Relaxed structures from a DFT study of Ni on P's site in free-standing monolayer phosphorene

They can include metastable forms and reference structures, such as a clean host or a free molecule. Learned potentials proposed many of the starting structures, and made any amorphous part.

A slab (NiP143, charge +1, net moment 2 μB), relaxed in HSE06:
144
Lattice="19.7035 0 0 0 27.4992 0 0 0 18" pbc="T T F"
P 8.214 2.752 7.84
P 11.49 2.752 7.84
P 6.578 27.042 7.825
P 9.852 27.036 7.817
P 13.126 27.042 7.825
P 4.939 2.728 7.871
P 14.765 2.728 7.87
P 18.031 2.667 7.95
P 0 4.102 7.946
P 3.28 4.182 7.927
P 6.567 4.209 7.906
P 9.852 4.219 7.893
P 13.138 4.209 7.906
P 16.424 4.181 7.927
P 1.64 25.637 7.886
P 4.931 25.576 7.876
P 8.212 25.57 7.862
P 11.491 25.57 7.862
P 14.772 25.575 7.875
P 18.063 25.636 7.885
P -0.001 27.09 7.872
P 3.307 27.071 7.862
P 16.397 27.07 7.861
P 1.674 2.667 7.951
P 4.921 7.297 8.031
P 8.208 7.318 8.014
P 11.497 7.318 8.014
P 14.783 7.297 8.031
P 9.852 8.778 8.05
P 4.906 21.045 8.026
P 8.202 21.014 8.009
P 11.501 21.014 8.009
P 14.797 21.045 8.026
P 1.637 21.064 8.028
P 18.067 21.063 8.028
P 0 22.535 8.028
P 3.276 22.53 8.024
P 6.567 22.488 7.981
P 9.852 22.47 7.967
P 13.137 22.488 7.981
P 16.427 22.53 8.024
P 1.639 7.27 8.053
P 18.065 7.27 8.053
P 0 8.738 8.082
P 3.27 8.75 8.074
P 6.557 8.772 8.057
P 13.147 8.772 8.058
P 16.434 8.75 8.075
P 1.64 11.862 8.108
P 4.921 11.867 8.102
P 8.207 11.874 8.097
P 11.497 11.874 8.097
P 14.783 11.867 8.102
P 18.064 11.862 8.108
P 0 13.331 8.109
P 3.278 13.333 8.106
P 6.562 13.334 8.101
P 9.852 13.335 8.098
P 13.142 13.334 8.101
P 16.426 13.333 8.106
P 1.64 16.452 8.087
P 4.92 16.451 8.085
P 8.206 16.453 8.082
P 11.498 16.453 8.082
P 14.784 16.451 8.085
P 18.064 16.452 8.087
P 0 17.922 8.075
P 3.28 17.921 8.072
P 6.562 17.917 8.068
P 9.852 17.914 8.068
P 13.142 17.917 8.068
P 16.424 17.921 8.073
Ni 0.001 0.364 9.928
P 6.608 0.397 9.891
P 9.852 0.401 9.882
P 13.097 0.397 9.891
P 16.342 0.39 9.95
P 4.986 1.858 9.929
P 8.228 1.863 9.894
P 11.476 1.862 9.894
P 14.719 1.857 9.928
P 3.362 0.391 9.951
P 1.695 1.769 9.983
P 18.01 1.767 9.981
P 0 4.888 10.035
P 3.297 4.92 10.032
P 16.407 4.92 10.033
P 6.576 4.955 10.016
P 9.852 4.964 10.004
P 13.129 4.955 10.016
P 6.571 23.366 10.037
P 9.852 23.355 10.021
P 13.133 23.366 10.037
P 8.217 24.822 9.972
P 11.487 24.822 9.972
P 1.636 24.89 9.993
P 4.946 24.851 9.991
P 14.758 24.851 9.991
P 18.068 24.89 9.993
P 1.637 6.368 10.103
P 4.925 6.408 10.083
P 8.211 6.425 10.065
P 11.494 6.425 10.065
P 14.78 6.408 10.083
P 18.067 6.368 10.103
P 9.852 9.564 10.145
P 0 18.782 10.139
P 3.279 18.779 10.138
P 6.562 18.774 10.134
P 9.852 18.771 10.134
P 13.142 18.774 10.134
P 16.425 18.779 10.138
P 4.922 20.246 10.116
P 8.208 20.236 10.106
P 11.496 20.235 10.106
P 14.782 20.246 10.116
P 1.64 20.252 10.113
P 18.064 20.252 10.113
P 0 23.418 10.078
P 3.283 23.408 10.081
P 16.421 23.408 10.081
P 0 9.547 10.167
P 3.282 9.551 10.163
P 6.566 9.56 10.151
P 13.138 9.56 10.151
P 16.422 9.551 10.163
P 1.64 11.02 10.18
P 4.921 11.024 10.174
P 8.208 11.027 10.168
P 11.496 11.027 10.168
P 14.783 11.024 10.174
P 18.064 11.02 10.18
P 0 14.169 10.183
P 3.281 14.169 10.18
P 6.565 14.171 10.176
P 9.852 14.174 10.172
P 13.139 14.171 10.176
P 16.423 14.169 10.181
P 1.641 15.64 10.171
P 4.923 15.639 10.169
P 8.208 15.637 10.166
P 11.496 15.637 10.166
P 14.781 15.639 10.169
P 18.063 15.64 10.171

A slab (NiP143, net moment 1 μB), relaxed in HSE06:
144
Lattice="19.7035 0 0 0 27.4992 0 0 0 18" pbc="T T F"
P 19.569 26.821 7.554
P 16.396 26.924 7.818
P 11.517 2.719 7.918
P 14.816 2.724 7.868
P 18.077 2.725 7.879
P 13.163 4.182 7.924
P 16.447 4.214 7.912
P 17.965 25.365 7.884
P 14.709 25.509 7.922
P 13.101 27.018 7.887
P 8.235 2.723 7.972
P 0.06 4.14 7.996
P 3.305 4.158 8.044
P 6.601 4.203 7.993
P 9.876 4.191 7.952
P 1.658 7.273 8.032
P 4.941 7.294 8.019
P 8.23 7.312 7.994
P 11.514 7.311 7.978
P 14.795 7.301 7.984
P 18.081 7.283 8.006
P 0.021 8.747 8.024
P 3.29 8.751 8.032
P 6.578 8.771 8.015
P 9.872 8.782 8
P 13.158 8.776 8
P 16.444 8.76 8.007
P 1.644 11.873 8.034
P 4.927 11.875 8.033
P 8.213 11.882 8.027
P 11.498 11.886 8.024
P 14.782 11.882 8.024
P 18.065 11.876 8.029
P 0.004 13.343 8.039
P 3.284 13.343 8.04
P 6.567 13.347 8.037
P 16.425 13.348 8.036
P 9.853 13.353 8.034
P 13.141 13.353 8.034
P 1.632 16.463 8.048
P 4.915 16.463 8.049
P 14.767 16.467 8.049
P 18.051 16.464 8.047
P 11.441 25.566 7.976
P 9.819 27.057 7.978
P 1.684 2.661 8.148
P 4.976 2.723 8.079
P 8.196 16.466 8.05
P 11.482 16.467 8.05
P 3.273 17.931 8.06
P 6.552 17.935 8.057
P 9.837 17.935 8.06
P 13.124 17.936 8.062
P 16.41 17.935 8.056
P 19.693 17.932 8.058
P 8.173 21.047 8.073
P 11.461 21.024 8.069
P 14.757 21.029 8.077
P 1.627 21.053 8.074
P 4.893 21.076 8.077
P 18.05 21.067 8.067
P -0.001 22.533 8.097
P 3.245 22.547 8.103
P 6.542 22.533 8.092
P 9.824 22.502 8.062
P 13.106 22.489 8.053
P 16.387 22.509 8.083
P 8.155 25.609 8.061
P 6.521 27.088 8.094
P 4.861 25.624 8.153
P 3.318 27.208 8.233
P 1.48 26.19 8.8
Ni 0.127 0.338 9.525
P 16.464 0.331 9.86
P 13.171 0.39 9.94
P 18.129 1.737 9.86
P 14.842 1.813 9.908
P 9.903 0.422 10.033
P 11.552 1.875 9.984
P 9.884 4.999 10.036
P 13.162 4.975 10.015
P 16.434 4.959 10.015
P 14.802 6.44 10.046
P 11.531 6.455 10.042
P 18.037 24.827 10.049
P 8.287 1.905 10.053
P 0.002 4.955 10.072
P 3.316 4.994 10.107
P 6.611 5.019 10.071
P 1.644 6.434 10.106
P 18.07 6.432 10.072
P 4.954 6.473 10.094
P 8.254 6.482 10.065
P 0.007 9.57 10.101
P 3.293 9.574 10.108
P 6.58 9.579 10.096
P 9.866 9.581 10.086
P 13.146 9.578 10.085
P 16.429 9.571 10.089
P 1.647 11.041 10.108
P 4.934 11.045 10.106
P 8.222 11.049 10.099
P 14.79 11.044 10.095
P 18.069 11.04 10.101
P 11.507 11.051 10.096
P 3.279 14.161 10.119
P 6.563 14.161 10.118
P 9.847 14.164 10.115
P 13.133 14.165 10.115
P 16.416 14.162 10.116
P 19.699 14.161 10.118
P 1.637 15.629 10.121
P 4.92 15.63 10.122
P 8.203 15.632 10.123
P 11.489 15.633 10.122
P 14.775 15.633 10.122
P 18.058 15.631 10.12
P 3.269 18.745 10.14
P 9.828 18.744 10.143
P 13.115 18.74 10.146
P 19.686 18.747 10.138
P 6.544 18.752 10.136
P 16.408 18.75 10.136
P 1.626 20.212 10.143
P 4.901 20.221 10.145
P 8.188 20.218 10.146
P 11.472 20.212 10.149
P 18.049 20.219 10.137
P 9.833 23.34 10.134
P 13.106 23.343 10.116
P 8.193 24.812 10.149
P 11.468 24.815 10.083
P 14.729 24.831 10.054
P 6.63 0.47 10.151
P 1.638 1.85 10.227
P 5.063 2.009 10.187
P 14.757 20.212 10.153
P 3.271 23.307 10.198
P 6.553 23.336 10.177
P 19.628 23.3 10.188
P 16.372 23.365 10.15
P 4.899 24.8 10.226
P 3.416 0.579 10.281
P 1.593 24.704 10.446

A slab (NiP143, charge +1), relaxed in rev-vdW-DF2:
144
Lattice="19.8523 0 0 0 27.2467 0 0 0 18" pbc="T T F"
P 19.712 26.53 7.462
P 18.187 2.745 7.591
P 14.91 2.694 7.661
P 16.534 4.239 7.69
P 11.594 2.667 7.776
P 0.083 4.116 7.784
P 9.943 4.167 7.826
P 13.24 4.17 7.765
P 16.53 26.609 7.753
P 13.21 26.729 7.832
P 8.3 2.665 7.854
P 3.337 4.096 7.893
P 6.653 4.17 7.866
P 14.904 7.247 7.94
P 11.599 7.256 7.931
P 18.125 25.059 7.905
P 9.904 26.787 7.936
P 1.681 2.573 8.031
P 5.027 2.647 7.961
P 1.668 7.199 7.999
P 4.969 7.215 7.989
P 18.219 7.219 7.969
P 8.29 7.251 7.951
P 6.616 8.722 8.035
P 9.942 8.749 8.011
P 13.256 8.743 8.017
P 16.572 8.713 8.028
P 14.827 25.201 7.958
P 11.531 25.267 7.989
P 0.023 8.694 8.051
P 3.31 8.697 8.062
P 1.657 11.726 8.122
P 4.961 11.728 8.114
P 8.271 11.737 8.101
P 11.584 11.743 8.098
P 14.894 11.74 8.105
P 18.203 11.731 8.118
P 0.005 13.217 8.112
P 3.307 13.219 8.115
P 6.612 13.225 8.11
P 9.924 13.232 8.102
P 13.24 13.232 8.102
P 16.552 13.223 8.107
P 1.647 16.288 8.103
P 4.951 16.286 8.105
P 8.253 16.289 8.1
P 11.567 16.29 8.093
P 14.882 16.293 8.091
P 18.191 16.291 8.096
P 3.299 17.782 8.11
P 6.599 17.786 8.106
P 9.908 17.783 8.1
P 13.223 17.782 8.096
P 16.538 17.784 8.096
P 19.846 17.781 8.103
P 8.232 20.844 8.123
P 11.55 20.823 8.118
P 14.874 20.843 8.117
P 1.642 20.857 8.135
P 4.923 20.88 8.135
P 18.194 20.884 8.119
P 9.898 22.321 8.12
P 13.204 22.315 8.126
P 6.588 22.355 8.146
P 8.226 25.321 8.067
P 6.584 26.829 8.051
P 16.519 22.343 8.164
P 0.009 22.368 8.167
P 3.266 22.379 8.167
P 4.895 25.363 8.158
P 3.352 26.979 8.194
P 1.478 25.994 8.8
Ni 0.177 0.466 9.309
P 18.296 1.741 9.568
P 16.603 0.373 9.806
P 14.962 1.86 9.768
P 13.292 0.41 9.897
P 11.65 1.904 9.905
P 16.552 4.821 9.872
P 19.844 4.794 9.936
P 13.256 4.861 9.923
P 9.992 0.427 10.014
P 8.36 1.928 9.998
P 3.335 4.841 10.019
P 6.667 4.905 10.008
P 9.959 4.896 9.972
P 14.919 6.329 10.017
P 8.314 6.399 10.045
P 11.621 6.37 10.016
P 6.691 0.472 10.138
P 5.118 2.042 10.131
P 1.644 6.288 10.09
P 18.204 6.293 10.05
P 4.979 6.358 10.088
P 18.185 24.653 10.128
P 1.634 1.887 10.184
P 0.006 9.422 10.196
P 3.316 9.424 10.205
P 6.628 9.429 10.185
P 9.939 9.436 10.167
P 13.242 9.435 10.172
P 16.55 9.426 10.179
P 1.659 10.917 10.238
P 4.97 10.922 10.231
P 8.281 10.928 10.215
P 11.59 10.935 10.212
P 14.899 10.924 10.217
P 18.205 10.916 10.231
P 3.303 14.011 10.239
P 6.612 14.01 10.236
P 9.92 14.015 10.229
P 13.233 14.02 10.228
P 16.54 14.019 10.231
P 19.848 14.015 10.236
P 1.65 15.505 10.228
P 4.957 15.504 10.231
P 8.263 15.507 10.226
P 11.574 15.51 10.218
P 14.887 15.511 10.217
P 18.195 15.507 10.221
P 3.294 18.555 10.239
P 6.593 18.561 10.234
P 9.901 18.551 10.231
P 13.22 18.55 10.227
P 16.533 18.563 10.223
P 19.835 18.559 10.23
P 11.561 20.041 10.244
P 14.872 20.046 10.241
P 4.938 20.057 10.249
P 8.25 20.051 10.244
P 18.186 20.052 10.236
P 9.907 23.125 10.237
P 13.204 23.127 10.235
P 8.258 24.627 10.222
P 11.556 24.626 10.165
P 14.844 24.637 10.152
P 3.449 0.605 10.277
P 1.639 20.047 10.25
P 3.289 23.12 10.302
P 6.6 23.131 10.272
P 19.797 23.114 10.299
P 16.511 23.162 10.273
P 4.939 24.627 10.298
P 1.611 24.567 10.538

A slab (NiP143, net moment 1 μB), relaxed in rev-vdW-DF2:
144
Lattice="19.8523 0 0 0 27.2467 0 0 0 18" pbc="T T F"
P 19.688 26.567 7.485
P 18.193 2.725 7.743
P 14.921 2.696 7.777
P 16.548 4.232 7.823
P 16.523 26.638 7.77
P 8.296 2.671 7.941
P 11.598 2.674 7.868
P 0.078 4.109 7.925
P 9.943 4.169 7.917
P 13.25 4.17 7.869
P 18.109 25.065 7.874
P 14.817 25.22 7.933
P 13.205 26.758 7.863
P 3.322 4.093 8.009
P 6.645 4.169 7.965
P 1.668 7.184 8.044
P 4.971 7.204 8.031
P 8.289 7.234 7.999
P 11.598 7.239 7.979
P 14.902 7.23 7.985
P 18.218 7.203 8.013
P 6.618 8.71 8.049
P 9.941 8.732 8.03
P 13.254 8.73 8.032
P 16.57 8.702 8.04
P 11.531 25.287 7.985
P 9.903 26.806 7.967
P 5.017 2.652 8.06
P 0.023 8.683 8.063
P 3.309 8.686 8.074
P 1.656 11.738 8.11
P 4.96 11.74 8.105
P 8.271 11.749 8.094
P 18.202 11.744 8.104
P 11.583 11.757 8.091
P 14.893 11.752 8.093
P 0.004 13.232 8.118
P 3.306 13.232 8.121
P 6.611 13.237 8.116
P 9.923 13.246 8.109
P 13.24 13.247 8.109
P 16.55 13.239 8.112
P 1.645 16.289 8.128
P 4.949 16.286 8.129
P 8.253 16.289 8.128
P 11.567 16.289 8.124
P 14.882 16.292 8.121
P 18.191 16.29 8.123
P 3.298 17.782 8.136
P 6.598 17.784 8.131
P 9.908 17.78 8.132
P 13.223 17.781 8.13
P 16.537 17.784 8.124
P 19.844 17.782 8.131
P 1.643 20.847 8.136
P 8.231 20.824 8.13
P 11.548 20.795 8.125
P 14.873 20.806 8.128
P 4.921 20.87 8.138
P 18.195 20.864 8.118
P 6.592 22.34 8.138
P 9.9 22.298 8.106
P 13.205 22.283 8.097
P 16.511 22.316 8.131
P 0.008 22.357 8.149
P 8.228 25.335 8.072
P 6.586 26.841 8.08
P 1.67 2.563 8.166
P 3.265 22.372 8.16
P 4.904 25.367 8.156
P 3.352 26.978 8.206
P 1.478 25.977 8.769
Ni 0.198 0.447 9.352
P 18.302 1.71 9.72
P 16.605 0.323 9.842
P 13.289 0.384 9.945
P 14.972 1.826 9.867
P 11.652 1.884 9.985
P 13.259 4.885 10.02
P 16.552 4.856 9.993
P 9.993 0.405 10.059
P 8.36 1.906 10.073
P 19.842 4.835 10.061
P 3.337 4.876 10.12
P 6.662 4.927 10.096
P 9.958 4.914 10.056
P 18.203 6.342 10.112
P 4.981 6.392 10.141
P 8.313 6.418 10.105
P 11.619 6.391 10.076
P 14.914 6.367 10.079
P 11.56 24.61 10.148
P 14.843 24.628 10.12
P 18.176 24.653 10.094
P 6.695 0.443 10.181
P 5.11 1.999 10.215
P 1.648 6.333 10.15
P 0.005 9.436 10.198
P 3.315 9.438 10.208
P 6.627 9.444 10.189
P 16.55 9.439 10.181
P 9.939 9.452 10.175
P 13.242 9.45 10.176
P 1.658 10.93 10.225
P 4.968 10.935 10.221
P 8.28 10.941 10.207
P 11.59 10.949 10.204
P 14.9 10.938 10.205
P 18.204 10.93 10.217
P 3.302 14.005 10.249
P 6.61 14.003 10.246
P 9.919 14.008 10.24
P 13.233 14.011 10.24
P 16.541 14.009 10.242
P 19.847 14.007 10.247
P 1.648 15.499 10.249
P 8.261 15.5 10.249
P 11.574 15.502 10.245
P 14.887 15.505 10.243
P 18.194 15.501 10.245
P 16.537 18.567 10.248
P 18.187 20.064 10.242
P 9.912 23.112 10.217
P 13.209 23.114 10.199
P 16.509 23.152 10.235
P 8.263 24.613 10.216
P 3.448 0.55 10.311
P 1.646 1.84 10.305
P 4.956 15.498 10.252
P 13.217 18.548 10.259
P 3.292 18.563 10.261
P 6.589 18.568 10.255
P 9.9 18.552 10.259
P 19.835 18.568 10.254
P 11.559 20.043 10.258
P 14.87 20.048 10.258
P 1.639 20.056 10.257
P 4.937 20.065 10.258
P 8.249 20.054 10.257
P 3.286 23.118 10.293
P 6.602 23.121 10.261
P 19.79 23.115 10.274
P 4.942 24.619 10.29
P 1.605 24.566 10.515

A slab (NiP143, charge -1), relaxed in rev-vdW-DF2:
144
Lattice="19.8523 0 0 0 27.2467 0 0 0 18" pbc="T T F"
P 19.652 26.612 7.498
P 18.098 25.062 7.85
P 16.523 26.661 7.782
P 14.939 2.711 7.913
P 18.212 2.704 7.94
P 14.816 25.243 7.929
P 13.206 26.782 7.908
P 11.608 2.688 7.983
P 9.944 4.173 8.042
P 13.264 4.177 8.007
P 16.573 4.231 7.994
P 11.535 25.309 8.007
P 9.907 26.825 8.023
P 8.295 2.678 8.058
P 0.077 4.109 8.124
P 6.63 4.162 8.097
P 1.667 7.165 8.141
P 4.971 7.189 8.127
P 8.287 7.22 8.101
P 11.598 7.227 8.081
P 14.902 7.216 8.085
P 18.217 7.188 8.106
P 0.024 8.671 8.141
P 6.618 8.696 8.129
P 9.94 8.716 8.115
P 13.254 8.717 8.112
P 16.569 8.692 8.117
P 1.655 11.733 8.145
P 4.959 11.736 8.146
P 8.27 11.745 8.138
P 14.894 11.748 8.13
P 18.203 11.739 8.136
P 11.583 11.754 8.135
P 6.611 13.232 8.15
P 9.922 13.242 8.144
P 13.24 13.244 8.142
P 16.551 13.236 8.144
P 1.645 16.288 8.147
P 4.947 16.284 8.148
P 8.252 16.285 8.148
P 11.567 16.283 8.145
P 14.884 16.288 8.142
P 18.193 16.288 8.141
P 3.297 17.781 8.146
P 6.597 17.781 8.141
P 9.909 17.774 8.144
P 13.223 17.776 8.144
P 16.539 17.782 8.132
P 19.845 17.782 8.14
P 8.23 20.821 8.131
P 11.548 20.783 8.125
P 14.875 20.784 8.133
P 1.647 20.853 8.135
P 4.919 20.877 8.141
P 18.2 20.859 8.111
P 6.595 22.341 8.136
P 9.903 22.29 8.101
P 13.209 22.265 8.078
P 16.505 22.302 8.09
P 0.01 22.362 8.124
P 8.234 25.355 8.102
P 6.597 26.861 8.136
P 5.004 2.646 8.198
P 3.294 4.067 8.163
P 3.307 8.67 8.153
P 0.004 13.23 8.15
P 3.305 13.229 8.154
P 3.266 22.382 8.156
P 4.912 25.396 8.177
P 3.348 26.996 8.245
P 1.63 2.527 8.371
P 1.477 25.964 8.711
Ni 0.27 0.475 9.321
P 16.636 0.276 9.869
P 18.336 1.684 9.916
P 13.302 0.358 10.008
P 15.005 1.78 9.973
P 10.002 0.387 10.13
P 11.666 1.861 10.083
P 14.85 24.619 10.108
P 18.169 24.662 10.071
P 8.364 1.882 10.176
P 6.656 4.933 10.221
P 9.958 4.922 10.177
P 13.262 4.901 10.151
P 16.553 4.885 10.154
P 19.837 4.872 10.249
P 4.979 6.403 10.244
P 8.31 6.423 10.213
P 11.617 6.402 10.187
P 14.91 6.394 10.192
P 18.2 6.385 10.223
P 9.939 9.469 10.247
P 13.243 9.468 10.245
P 16.551 9.454 10.249
P 18.189 20.079 10.242
P 9.917 23.098 10.213
P 13.221 23.103 10.177
P 16.515 23.144 10.196
P 19.79 23.131 10.246
P 8.268 24.597 10.232
P 11.569 24.591 10.155
P 6.703 0.412 10.255
P 5.098 1.942 10.335
P 3.333 4.89 10.256
P 1.654 6.362 10.262
P 0.005 9.449 10.269
P 3.314 9.452 10.276
P 6.625 9.46 10.258
P 1.657 10.944 10.268
P 4.966 10.949 10.268
P 18.205 10.946 10.258
P 8.278 10.957 10.258
P 11.59 10.966 10.255
P 14.902 10.955 10.25
P 3.301 14.012 10.278
P 6.609 14.01 10.275
P 9.918 14.015 10.27
P 13.234 14.018 10.268
P 16.543 14.015 10.27
P 19.847 14.013 10.275
P 1.648 15.506 10.272
P 4.955 15.505 10.274
P 8.26 15.507 10.272
P 11.574 15.507 10.269
P 14.89 15.511 10.268
P 18.195 15.509 10.268
P 13.217 18.546 10.271
P 3.291 18.574 10.267
P 6.586 18.575 10.26
P 9.9 18.555 10.267
P 16.544 18.574 10.253
P 19.836 18.58 10.259
P 11.56 20.043 10.262
P 14.87 20.048 10.266
P 1.639 20.07 10.258
P 4.936 20.074 10.262
P 8.249 20.056 10.259
P 3.274 23.133 10.287
P 6.599 23.115 10.26
P 4.943 24.618 10.299
P 3.428 0.495 10.383
P 1.639 1.79 10.502
P 1.594 24.595 10.485
